WC gives InAl₃As₂Bi₂ in P3m1 (remark: doubtful: it includes the strain energy of another functional's geometry) a formation energy from the elements of -0.07 eV atom⁻¹.